Calculated properties

[r2SCAN on HSE06 geometries] HfSiO4 (I41/amd), Al on Si's site next to P on Si's site, charge -1, spin 1/2, about C1 symmetry, nucleus: P with 4 O at 1.60 to 1.69 Å, part of the defect and with the most spin (remark: this charge is never the stable one): net spin on the atom (in its Voronoi cell) = 0.478 electrons
[ωB97M-V//ωB97X-D3(BJ)] the gas-phase protolysis GeH(NH2)3 + NH3 → Ge(NH2)4 + H2 (remark: this method missed its lab check on activation energies): activation enthalpy at 298 K (from separated reactants, singlet path) = 153.8 kJ/mol
[DFT-PBEsol] (Zn, Zr) co-doped layered hexagonal GaN with 8.33% Zn and 8.33% Zr on the cation sites, layers held flat, epitaxially strained to the (0001) plane of the wurtzite phase at +2% biaxial strain, single Ga40Zn4Zr4N48 SQS (remark: not checked against measurements): energy relative to the wurtzite film = 337.2 meV per formula unit
[r2SCAN+rVV10] SiCO glass without hydrogen (carbon content 9 at.%, represented by Si42C10O64), reaction Si-O + H2S → Si-SH + H-O of one molecule with one Si-O bond, one bond selected for low TS and product energies, r = 1.67 Å, CN(attacked Si) = 4 O, CN(leaving O) = 2 Si, angle at the leaving atom 133° (remark: this method missed its lab check on reaction energies; the glass is a bond-switching model): free energy of reaction (each gas at 1 bar, 25 °C) = -0.29 eV, free energy of reaction (each gas at 1 bar, 400 °C) = 0.29 eV, free energy of reaction (each gas at 1 bar, 900 °C) = 1.02 eV
[r2SCAN on r2SCAN+rVV10 geometries] free-standing (010) slab of polar orthorhombic (Pca21) HfO2 with 6 cation layers, bulk P along [001], NH3 surface density of 2 per 26 Å² on each of the two faces (remark: not checked against measurements): surface energy (mean of both faces, relative to the crystal and free NH3 at 0 K) = 0.51 J/m², energy relative to the bulk monoclinic (P21/c) phase and free NH3 at 0 K = 201.1 meV per cation
[DFT-r2SCAN] amorphous indium gallium zinc oxide with an atomic ratio of In:Ga:Zn = 1:1:4, In atom (bonded to 5 O; to 4 O without the defect; 3.18 Å from the defect) at an O vacancy holding one H (charge +1; as H on metal; the missing O was bonded to 1 In and 2 Zn; nearest metals Zn at 1.7 Å, Zn at 1.7 Å, Zn at 2.8 Å, In at 3.0 Å and In at 3.3 Å) (remark: not checked against measurements; a learned potential made the glass; includes a lasting rearrangement of the glass; without the cell's charged background, about 0.2 eV higher per unit of positive charge; with the core hole its sign may differ): initial-state In 1s binding-energy shift (relative to its element's mean in the defect-free film) = -0.31 eV, initial-state In 1s binding-energy shift (relative to the same atom without the defect) = -0.35 eV
[HISS] alpha-GaN, Ga-site Ca complexed with Ga-site Mn (Ca_Ga–Mn_Ga), total magnetic moment 2 μB for q = +1 and 3 μB for q = 0 (remark: this method missed its lab check): transition level above valence band (+1/0) = 0.84 eV, transition level below conduction band (+1/0) = 3.21 eV
[PBEsol on r2SCAN geometries] Al-Sc compound Al3Sc (Pm-3m), Nb on Al's site at the superlattice intrinsic stacking fault on (111), rigid-body shift (1/3)[-1-12] (remark: not checked against measurements): segregation energy (on the site near the fault that is lowest in r2SCAN, but not in this method, negative if bound) = -0.165 eV
[DFT-PBEsol] α-quartz SiO2(0001) with 9.7 geminal silanols per nm², band of the O-H stretch of hydrogen-bonded OH bonded to Si (the higher in wavenumber of 2 such; one mode per cell) at the reacting site before the step O-H* + SiMe3(NMe2) → O-SiMe3* + HNMe2, 1.4 nm² surface cell: mean length of the stretching bonds = 0.990 Å
[ωB97M-V//ωB97X-D3(BJ)] intermediate in the gas-phase ligand-exchange reaction Ti(CH3)Br3 + Al(CH3)3 → Ti(CH3)2Br2 + Al(CH3)2Br, 2S+1 = 1, both reactant-side and product-side bonds present (remark: not checked against measurements): enthalpy at 298 K relative to the separated reactants = -25.1 kJ/mol
[r2SCAN+rVV10] β-Si3N4(0001) surface terminated with 6.0 NH2 and 6.0 NH per nm², band of the scissor of NH2 bonded to Hf and Si (3 modes per cell) at the reacting site after the step N-HfCl3* + N2H4 → N-HfCl2(NHNH2)* + HCl (earlier: HfCl4 binds at N-H and loses Cl as HCl), 1.5 nm² surface cell (remark: such values missed their lab check in r2SCAN+rVV10; the product may have lower forms): harmonic wavenumber of the band's lowest mode = 1558 cm-1, harmonic wavenumber of the band's highest mode = 1566 cm-1
[optB88-vdW//rev-vdW-DF2] H transfer from adsorbed CH3CH to the Si/Ti-terminated C54-TiSi2(131) surface (unit cell with a < b < c) to give CH3C* and H* (remark: not checked against measurements): reaction energy (each species adsorbed separately) = 0.29 eV
[r2SCAN ΔSCF on r2SCAN+rVV10 geometries] uncovered (111) face of aluminum, N atom (bonded to 3 Al of the surface) of reacted NO (split into N (on Al) and O (on Al)), coverage 0.91 × 10¹⁴ cm⁻² (remark: its lab check passed, but had no case like this; other products may be lower): core-level N 1s binding energy (from the Fermi level, calibrated to one measured line) = 395.52 eV
[PBE0-D3(BJ)/SMD//B3LYP-D4] Ge-O bond-breaking step in wet etching of GeO (modeled by the Ge(OH)-OGeOH cluster) by liquid water, in neat water with 3 additional explicit waters, associative route (remark: this method missed its lab check; no saddle was found, so a constrained structure stands in for it): Gibbs energy of the first transition state relative to the separated reactants (Ge-O forms, 25 °C) = 19.6 kJ/mol
[r2SCAN+rVV10 with HSE06 band edges] indium aluminum arsenide (In3AlAs4) (P-43m), In-site Ag (Ag_In), chemically ordered alloy (remark: a charge may not be stable; such peaks were too low in GaN): emission peak if radiative (hole capture at charge -2) = 0.75 eV
[ωB97M-V//r2SCAN+rVV10] clean InP(110) surface, etch step (*Cl)(*PCl)InCl2 → the surface without it + InCl3(g) (InCl3 leaving; once the site has reacted with 3 Cl2), 1.47 nm² supercell (remark: not checked against measurements; it's only for a move to another site): reaction energy (to the adsorbed products, before desorption) = 0.00 eV
[RPBE//r2SCAN+rVV10] (2×1) Ge(100) with I on every dimer atom, one each, etch step (*Ge)2(*GeI)GeI + I(g) → (*Ge)2GeI2 + *GeI• (I• breaking the Ge-Ge dimer bond), 1.28 nm² supercell (remark: not checked against measurements; without the halogen atom's spin-orbit coupling): adsorption energy before reaction (negative if bound) = -0.31 eV
[r2SCAN+rVV10//rev-vdW-DF2] adsorbed SiF3CH3 on Si-terminated Mo5Si3(110) (remark: the same calculation in rev-vdW-DF2 missed its lab check): adsorption energy (negative if bound) = -0.34 eV, formation energy (against CH4(g), SiH4(g), HF(g) and H2(g)) = -4.46 eV
[PBEsol on r2SCAN geometries] tantalum carbide (TaC) (Fm-3m), Ta-site Nb (Nb_Ta), chemical potentials bounded by the elemental phases or spontaneous vacancy formation, competing compounds not considered (remark: not checked against measurements): solution energy (Ta-rich, Nb from bulk Nb) = -0.87 eV, solution energy (C-rich, Nb from bulk Nb) = -1.30 eV
[rev-vdW-DF2] CH3CHI on CH2CHCHCH2-precovered Ru(0001) (2.0 CH2CHCHCH2/nm²), supercell area of 1.02 nm² (remark: this method missed its lab check on clean surfaces; an adsorbed state may be short-lived): formation energy (against CH4(g), HI(g) and H2(g)) = 2.02 eV, change in adsorption energy from the clean surface (positive if weaker) = 0.14 eV
[DFT-r2SCAN] amorphous ternary oxide containing gallium and zinc in a mole ratio of 1 to 1, O atom (bonded to 3 Ga at 1.85 to 1.87 Å), sample 5, generated by quenching, no defect introduced (remark: such values missed their lab check; a learned potential made the glass): quadrupole coupling C_Q of ¹⁷O = 5.40 MHz, field-gradient asymmetry η = 0.34
[G0W0@ωB97X-D3(BJ)//ωB97X-D3(BJ)] gaseous Ge(OH)(hfac), name: (hexafluoroacetylacetonato)(hydroxo)germanium (remark: not checked against measurements): binding energy of occupied level 18 (counted from the highest, with levels of like energy grouped) = 20.7 eV, binding energy of occupied level 19 (counted from the highest, with levels of like energy grouped) = 20.7 eV, binding energy of occupied level 20 (counted from the highest, with levels of like energy grouped) = 21.5 eV, binding energy of occupied level 21 (counted from the highest, with levels of like energy grouped) = 22.4 eV, binding energy of occupied level 22 (counted from the highest, with levels of like energy grouped) = 24.1 eV, binding energy of occupied level 23 (counted from the highest, with levels of like energy grouped) = 25.0 eV
[r2SCAN on HSE06 geometries] cubic GaAs, Ga-on-As antisite defect complexed with As-site Te (Ga_As–Te_As), charge 0, spin 1/2, about Cs symmetry, nucleus: Te with 4 Ga at 2.67 to 2.77 Å, part of the defect, 3.94 Å from the atom with the most spin: net spin on the atom (in its Voronoi cell) = 0.046 electrons
[DD-r2SCAN] alpha-Al2O3, Al-site Si (Si_Al), total magnetic moment 0 μB for q = +1 and 1 μB for q = 0 (remark: one charge is never the lowest (negative U); such values missed their lab check): relaxation energy (charge +1, from the geometry of charge 0) = 3.15 eV, Huang Rhys factor (charge +1, from the geometry of charge 0) = 49, effective phonon energy (charge +1, along the +1/0 configuration coordinate) = 61 meV, effective phonon energy (charge 0, along the +1/0 configuration coordinate) = 45 meV, emission width at 0 K (hole capture at charge 0) = 0.83 eV